[DFT-PBEsol] TaRu3B (space group Pm-3m), Mo substituting for Ta, 1 in 8: near-Fermi-level density of states (DOS, window half-width ≈ 0.4 eV) = 0.334 states/eV per atom
[HSE12s] Ca2O4V, (010) slab, about 14 Å thick (on the ordered crystal's own axes), with Sr for the outermost Ca: ionisation energy = 4.19 eV